Simulation summary

WC gives a KGaPo$_{2}$(1 0 1) slab (space group I4/mcm, no. 140) (t$_{film}$ = 8.2 Å) (remark: doubtful: it includes the strain energy of another functional's geometry) a γ$_{surf}$ of 0.32 J/m^2.
r²SCAN+rVV10 gives ZnIn$_{2}$Se$_{4}$ (zinc indium selenide) (space group P3m1, no. 156) a hole effective mass m$_{h}$* harmonically averaged over directions of 0.214 m₀.
DFT (LDA) gives a neutral Mn vacancy (VMn) in manganese chromium aluminum selenide (Mn$_{2}$Cr$_{3}$AlSe$_{8}$) (space group R$\bar{3}$m, no. 166) (supercell size: 28 atoms) a total spin magnetic moment of the cell of 31 μ_B and a max. atomic spin moment m$_{s}$ of 4.484 μ_B.
DFT-PBEsol gives the (10$\bar{1}$0) surface plane of Sr-Pt-In compound Sr$_{2}$PtIn$_{6}$ (space group P$\bar{3}$m1, no. 164) (t$_{film}$ = 17.1 Å) a γ$_{surf}$ of 0.59 J/m^2.
WC predicts that SrMg6AlIn (space group P4mm) has an atomic volume of 24.7 Å³/atom.
DFT-r2SCAN gives scandium copper nickel germanide (Sc$_{2}$CuNi$_{5}$Ge) (space group Cm, no. 8) a DOS within ~0.4 eV of E$_{F}$ of 0.620 states/eV per atom and a mixing energy relative to Sc$_{2}$Ni$_{6}$Ge and Sc$_{2}$Cu$_{6}$Ge in the C2/m structure of 7.160 meV/atom.
DFT-r2SCAN predicts that tungsten niobium chromium carbide (WNbCr$_{2}$C$_{3}$) (space group Cm, no. 8) (remark: doubtful) has a DOS within ~0.4 eV of E$_{F}$ of 0.619 states/eV per atom, a spin polarization near E$_{F}$ of 14.48 % and a max. atomic spin moment m$_{s}$ of 1.925 μ_B.
DFT-HSE06 gives the (1 0 0) surface plane of TlSbF$_{6}$ (thallium hexafluoroantimonate) (space group C2/m, no. 12) (t$_{film}$ = 15.3 Å) a computed E$_{g}$ (direct) of 5.578 eV.
BLYP predicts that ZrVSb (space group I4/mmm) has a DOS within ~0.2 eV of E$_{F}$ of 0.640 states/eV per atom.
rVV10 gives the (010) surface of GaAlAsSb (space group Pmm2) (18.8 Å film) (remark: doubtful: it includes the strain energy of another functional's geometry) a γ$_{surf}$ of 0.70 J/m^2.
DFT-PBEsol predicts that a face-centered cubic nickel(1 1 1) slab (t$_{film}$ = 8.0 Å) has a DOS within ~0.2 eV of E$_{F}$ of 1.780 states/eV per atom, a spin polarization near E$_{F}$ of -80.83 % and a max. atomic spin moment m$_{s}$ of 0.665 μ_B.
DFT (LDA) gives magnesium ruthenium oxide (MgRuO$_{4}$) (space group P2$_{1}$/c, no. 14) a DOS within ~0.4 eV of E$_{F}$ of 0.652 states/eV per atom.